DFT results

Task: estimate the r2SCAN on HSE06 geometries result for W on Hf's site next to interstitial H in HfZrO4 (space group Pc) (polar orthorhombic phase, Hf and Zr in alternate (001) planes, charge 0, spin 1/2, about C1 symmetry, nucleus: Zr with 7 O at 2.04 to 2.26 Å, 3.49 Å from the atom with the most spin) (remark: hardly checked against measurements for such a metal; the isotropic part is numerically unsure by about 3 MHz; the isotropic part lacks core polarization; in a test radical the isotropic part was over 25% off the all-electron value).
Answer: isotropic ⁹¹Zr HFCC -8.48 MHz

Task: estimate the PBEsol with a finer k-mesh on r2SCAN+rVV10 geometries result for a TaN(111)/t-ZrO2(100)/TaN(111) capacitor (P42/nmc film, Ta-terminated electrodes) under short-circuit boundary conditions (8 cation planes, film clamped to the polar phase's lattice, pseudocubic indices, fourfold axis in-plane along the polar phase's long axis, rock-salt TaN strained to the film, abrupt single-domain model) (remark: not checked against measurements; an electrode reconstructed; an electrode reconstructed in the reference capacitor).
Answer: relative energy (same capacitor with a polar film = 0) 4 meV per formula unit

Q: What does PBEsol on r2SCAN+rVV10 geometries give for a shorted capacitor of polar (Pca21) ZrO2 (111) between Ru(0001) electrodes (6 cation planes thick, hcp Ru strained to fit the film, abrupt single-domain model, polarization counted from cubic fluorite, with 1/2 N added for each outermost cation at its top interface, polarized away from the top interface) (remark: the same calculation in HSE06 missed its lab check)?
A: The n-type Schottky barrier with polarisation pointing away from the interface is 1.63 eV, the EC − EF at the interface that the polarisation points towards is 1.61 eV, the hole barrier Φh at the interface with negative bound polarization charge is 2.18 eV and the hole SBH at the interface on the head side of the polarization vector is 2.21 eV.

Q: What does HSE06 hybrid DFT give for Si on Sn's site in α-SnO (space group P4/nmm) (remark: an unsure finite-size correction; a less sure level; a charge may not be stable; this method missed its lab check)?
A: The (+/2+) thermodynamic transition level below the conduction band edge is 0.12 eV and the (0/+) thermodynamic transition level below the conduction band edge is 0.07 eV.

Task: estimate the r2SCAN meta-GGA result for a vacancy–O defect pair (V_Al–O_i) in Al2Pt (space group Fm-3m, cubic) (remark: not checked against measurements; a lower pair with a displaced host atom isn't counted; a host atom left its site as it relaxed; only metastable, as the same atoms are lower as a pair).
Answer: formation energy relative to the most stable O site in the extreme Pt-rich limit, where a native defect has zero formation energy 2.33 eV, formation energy relative to the most stable O site in the extreme Al-rich limit, where a native defect has zero formation energy 4.06 eV and E_f − E_f,min for O sites at mid-range chemical potentials 2.95 eV

Q: What does rev-vdW-DF2 give for the band of the C-H stretch of CH bonded to two C and two Ru (one mode per cell) at the reacting site before the step C5H5* → C5H4* + H* (earlier: Cp is adsorbed alone) on clean Ru(0001) (in-plane cell area of 1.0 nm²) (remark: not checked against measurements)?
A: The IR intensity per cell with the field normal to the surface is 0.3 km/mol.

Task: estimate the r2SCAN+rVV10 result for the reaction O-SiH2(NEt2)* + OH → O-SiH(NEt2)(OH)* + H (ligand's substitution by a radical; following O-H* + SiH2(NEt2)2 → O-SiH2(NEt2)* + HNEt2; the grafted Si is bonded to one O of the surface) on α-cristobalite SiO2(101) with 4.9 single silanols per nm² (1.63 nm² cell) (remark: not checked against measurements; includes a rearrangement after desorption).
Answer: desorption energy of the gaseous product -0.14 eV

Task: estimate the r2SCAN meta-GGA result for Ag substituting for Ru in RuSi (space group Pm-3m, cubic) (element-rich limits at μi = μi(pure element) or where a vacancy formation energy reaches zero, other compounds neglected) (remark: not checked against measurements; may not be converged with the cell's size).
Answer: defect formation energy of dissolved Ag, Ru-rich chemical potentials, bulk Ag reference 3.19 eV and defect formation energy of dissolved Ag, Si-rich chemical potentials, bulk Ag reference 2.92 eV

Task: estimate the r2SCAN+rVV10//rev-vdW-DF2 result for CCHCHCHCHC(ads) → CCHCHCHCC(ads) + H(ads) on Ir(111) at a N precoverage of 3.9 nm⁻² (in-plane cell area 1.03 nm²) (remark: the same calculation in rev-vdW-DF2 missed its lab check on clean surfaces' barriers).
Answer: ETS − E(separately adsorbed products) 1.27 eV and change in apparent activation energy relative to the clean surface, both measured from the gas phase 1.15 eV

Task: estimate the ωB97X-D3(BJ) result for the homogeneous gas-phase protolytic reaction between RhCl(PF3)2 and H2O2 producing Rh(OOH)(PF3)2 and HCl.
Answer: internuclear separation of the reacting Rh–Cl bond in the first reactant 2.26 Å, MBO(Rh–Cl) for the reacting bond in the first reactant 0.86, Hirshfeld charge of Rh in the first reactant 0.13 e, internuclear distance of the reacting H–O bond in the second reactant 0.97 Å and MBO(H–O) for the reacting bond in the second reactant 0.98

Task: estimate the rev-vdW-DF2 result for Rh(cyclo[C(CH2)CHCHCHCH])(chd)* dissociation on Rh(100) (forming Rh(chd)* + cyclo[C(CH2)CHCHCHCH]*) (chd: 1,3-cyclohexadiene) (remark: this method missed its lab check; an adsorbate's ring lies on the surface, and has nearly left its metal).
Answer: Ea from the adsorbed reactant 0.19 eV

Task: estimate the LAK on r2SCAN geometries result for an In atom (bonded to 5 O; 3.63 Å from the defect) at an O vacancy holding one H (charge +1; as H on metal; the missing O was bonded to 2 In and 2 Zn; nearest metals Zn at 2.0 Å, In at 2.1 Å, Zn at 2.1 Å, In at 2.5 Å and Zn at 2.9 Å) in a-In-Zn-O (cation ratio In:Zn = 1:2) (remark: such values missed their lab check, which had only other elements; a learned potential made the glass).
Answer: ¹¹⁵In C_Q -215 MHz

Task: estimate the HSE06 at r2SCAN's lattice result for a Zn–Si defect pair (Zn_Al–Si_Al) in sapphire (Al2O3) (charge +1, C1 symmetry, atom: the defect's Si, with 6 O as neighbours).
Answer: ωE (stiffest axis, all other atoms clamped) 562 cm-1

Q: What does RPBE on r2SCAN geometries give for Os on Co's site in CoSi2 (space group Fm-3m) (rich limits set by the pure elements or spontaneous vacancies, ignoring other compounds) (remark: not checked against measurements)?
A: The defect formation energy of dissolved Os, Co-rich chemical potentials, bulk Os reference is 1.24 eV and the defect formation energy of dissolved Os, Si-rich chemical potentials, bulk Os reference is 0.00 eV.

Q: What does BEEF-vdW on rev-vdW-DF2 geometries give for an ordered monolayer of the phosphonic acid C11H23O3P (R-PO(OH)2 → RPO3H* + ½ H2, R = undec-10-enyl) on clean W(110) (grafting density 4.72 molecules/nm², 1 per simulation cell) (remark: this kind of calculation missed its lab check; such changes were mostly too negative)?
A: The work-function modification Δϕ due to the coating is -2.64 eV.

Q: What does HSE06+D3(BJ) give for the S_O defect near the amorphous HfO2/1L MoS2 interface (distance to interface 1 = 1.2 Å, in a-HfO2, Hf coordination number 3) (remark: one site in one model; a metastable level; includes a wider rearrangement of the stack; this method missed its lab check)?
A: The trap level Et(+2/+1) measured from EV of the MoS2 monolayer is 1.57 eV, the (+2/+1) transition level below the conduction band minimum of monolayer MoS2 is 0.55 eV, the ε(+2/+1) − E_VBM, a-HfO2 is 2.40 eV, the E_CBM(a-HfO2) − ε(+2/+1) is 3.16 eV, the trap level Et(+2/0) measured from EV of the MoS2 monolayer is 1.12 eV and the trap level Et(+1/0) measured from EV of the MoS2 monolayer is 0.67 eV.

Task: estimate the HSE06 hybrid DFT result for near-interface O vacancy in Al2O3/Al0.25Ga0.75N(0001) (1.7 Å into the amorphous Al2O3 from interface 2, the N face, (000-1), of Al0.25Ga0.75N against Al2O3, total charge +1, reaction: H in the O vacancy → the vacancy + H on a nearby anion) (remark: one path at one site in one model; a higher saddle may be missing; the products have a lower arrangement; not checked against measurements).
Answer: backward barrier 0.67 eV

Task: estimate the r2SCAN + transition-state theory with a kT/h prefactor result for an As dangling bond (backed by two Ga) near the interface of Al2O3 on As-terminated GaAs(001) (0.7 Å into the GaAs from interface 1, the upper As-terminated (001) face of GaAs against Al2O3, total charge 0, reaction: As-H + H′2 → As-H′ + HH′) (remark: one path at one site in one model; an end point may not be fully relaxed; more than one step, with one saddle converged; not checked against measurements).
Answer: log10 of the zero-point-energy-corrected forward reaction frequency in Hz (s⁻¹) at 125 °C 1.4 and log10 of the zero-point-energy-corrected forward reaction frequency in Hz (s⁻¹) at 400 °C 6.3

Task: estimate the r2SCAN+rVV10 result for the band of the Si-O stretch of O bonded to Ga and Si (mixed with the Ga-O stretch of O bonded to Ga and Si; one mode per cell) at the reacting site after the step O-H* + SiH3(NiPr2) → O-SiH3* + HNiPr2 on InGaZnO4 (amorphous, surface OH: 6.9 nm⁻²) (in-plane cell area of 1.2 nm²) (remark: one small patch, and a learned potential made the glass; the product may have lower forms).
Answer: avg. bond length (stretching bonds) 1.620 Å, Cartesian harmonic force constant k coupling the two atoms along their bond 28.8 eV/Å² and fraction of the band's vibrational character from the assigned motion 62 %

Q: What does r2SCAN meta-GGA give for a Ga atom (bonded to 4 O; 3.78 Å from the defect) at interstitial H (charge +1; as a hydroxyl; nearest metals In at 2.7 Å, In at 2.8 Å, Zn at 2.8 Å, Zn at 2.8 Å and Ga at 3.1 Å) in amorphous In-Ga-Zn oxide (In:Ga:Zn = 2:1:3) (remark: such values missed their lab check; a learned potential made the glass; includes a lasting rearrangement of the glass)?
A: The ⁷¹Ga quadrupole coupling C_Q (eQV_zz/h) is 19.3 MHz and the EFG tensor asymmetry is 0.27.

Q: What does ωB97M-V//r2SCAN+rVV10 give for H2O2 adsorbed on bare wurtzite-phase ZnO(10-10) (adsorbed as the whole molecule, 0.75 per square nanometre)?
A: The adsorbate binding energy Eb (more negative = stronger binding) is -1.49 eV.

Q: What does PBEsol on HSE06 geometries give for Ca substituting for Ga in GaN (charge 0, spin 1/2, about Cs symmetry, nucleus: Ca with 4 N at 2.20 to 2.26 Å, part of the defect, 2.26 Å from the atom with the most spin) (remark: the isotropic part lacks core polarization)?
A: The ⁴³Ca Fermi contact coupling is 4.50 MHz and the anisotropic ⁴³Ca hyperfine constant b (A∥ = a + 2b) is -4.43 MHz.

Task: estimate the r2SCAN meta-GGA result for a Zn atom (bonded to 5 O; to 4 O without the defect; 3.35 Å from the defect) at an O vacancy holding two H (charge 0; as two H on metals; the missing O was bonded to 2 Ga and 2 Zn; nearest metals Zn at 1.9 Å, Ga at 2.0 Å, Ga at 2.1 Å, Zn at 2.4 Å and Zn at 3.4 Å) in amorphous In-Ga-Zn oxide (In:Ga:Zn = 1:3:2) (remark: not checked against measurements; a learned potential made the glass; with the core hole its sign may differ).
Answer: initial-state contribution to the Zn 1s binding energy shift from the average over Zn atoms in the defect-free film -0.22 eV and ΔEB(Zn 1s, initial state) with respect to the same site in the defect-free cell -0.04 eV

Task: estimate the r2SCAN+rVV10//rev-vdW-DF2 result for decomposition of adsorbed cyclic CCH2CHCHCHCHCH2CH into adsorbed cyclic CCCH2CHCHCHCHCH2 plus adsorbed H on θ-CuAl2(101) with Al/Cu termination (remark: not checked against measurements; the surface itself rearranges).
Answer: ΔE of reaction with adsorbates at infinite separation 0.27 eV

Task: estimate the r2SCAN meta-GGA result for an In atom (bonded to 5 O; 3.30 Å from the defect) at an O vacancy (charge +2; the missing O was bonded to 2 In and 1 Zn; nearest metals Zn at 2.3 Å, In at 2.5 Å, In at 2.9 Å, Zn at 3.2 Å and In at 3.2 Å) in a-In-Zn-O (cation ratio In:Zn = 5:1) (remark: such values missed their lab check, which had only other elements; a learned potential made the glass).
Answer: ¹¹⁵In C_Q 125 MHz and EFG tensor asymmetry 0.86

Q: What does LAK on r2SCAN geometries give for a Zn atom (bonded to 4 O at 1.92 to 2.06 Å) in non-crystalline In–Ga–Zn oxide with [In]:[Ga]:[Zn] = 1:3:6 (sample 8, generated by quenching, no defect introduced) (remark: such values missed their lab check; a learned potential made the glass)?
A: The ⁶⁷Zn NMR quadrupolar coupling parameter C_Q is -20.0 MHz.

Task: estimate the LAK with a full core hole on r2SCAN geometries result for the O atom (of those within 4 Å) whose 1s level changes most at an O vacancy (charge 0) in a-In-Ga-O (cation ratio In:Ga = 2:1) (remark: such values missed their lab check; a learned potential made the glass; some sites may ionize in a larger cell; some sites aren't minima in HSE06; some sites include a lasting rearrangement of the glass).
Answer: SD (1σ) of the shift in O K-edge XANES centroid energy over 29 sites 0.16 eV, shift in the centre of gravity of the O K-edge absorption with respect to the same atom in the absence of the defect, mean across the 4 sites with 2 In and 1 Ga bonded neighbours -0.01 eV, shift in the centre of gravity of the O K-edge absorption with respect to the same atom in the absence of the defect, mean across the 6 sites with 2 In and 2 Ga bonded neighbours -0.08 eV, shift in the centre of gravity of the O K-edge absorption with respect to the same atom in the absence of the defect, mean across the 8 sites with 3 In and 1 Ga bonded neighbours -0.08 eV, O K-edge NEXAFS centroid shift from the defect-free reference at the same atom, averaged over 3 sites with 4 In nearest neighbors -0.14 eV and shift in the centre of gravity of the O K-edge absorption with respect to the same atom in the absence of the defect, mean across the 5 sites with 1 In and 2 Ga bonded neighbours -0.15 eV

Task: estimate the r2SCAN+rVV10 result for the etch step CF3I(g) → CF3 (on 1 O) + I (on 1 Ge) (CF3I breaking its C-I bond) on bare rutile GeO2(110) (1.07 nm² cell) (remark: sensitive to the slab's thickness).
Answer: out-of-plane dipole change per cell with the reaction products still adsorbed (relative to the surface before reaction, positive outwards) 0.04 e Å

Task: estimate the HSE06 on r2SCAN geometries result for an O atom (bonded to 4 Zn; 3.96 Å from the defect) at an O vacancy (charge +2; the missing O was bonded to 1 Ga and 2 Zn; nearest metals Zn at 2.1 Å, Zn at 2.1 Å, Ga at 2.5 Å, Zn at 2.9 Å and Zn at 3.3 Å) in a-Ga-Zn-O (cation ratio Ga:Zn = 1:2) (remark: such values missed their lab check; a learned potential made the glass; includes a lasting rearrangement of the glass).
Answer: ¹⁷O quadrupole coupling constant (C_Q) -2.62 MHz

Q: What does r2SCAN meta-GGA give for Ce on Sn's site in Zn2SnO4 (space group P4122)?
A: The cerium Bader net charge at a total defect charge of 0 is 2.33 e.

Q: What does BEEF-vdW on rev-vdW-DF2 geometries give for an ordered monolayer of the thiol C18H38S (R-SH → RS* + H*, R = octadecyl, H* on a surface anion) on clean MgO(100) surface (grafting density 4.55 molecules/nm², 2 per simulation cell) (remark: this kind of calculation missed its lab check; such changes were mostly too negative; protons moved, so the layer isn't quite the equation's product)?
A: The coating-induced vacuum level shift without band bending is 0.72 eV.

Q: What does HSE06 on r2SCAN+rVV10 geometries give for monolayer NbOBr2 in the NbOI2 structure (+2% uniaxial strain along the halogen-bridged axis, other axis clamped, relaxed from a polar start) (remark: not checked against measurements)?
A: The 2D polarization (in-plane) is 123 pC/m and the cation effective charge over the full polar displacement is 9.6 e.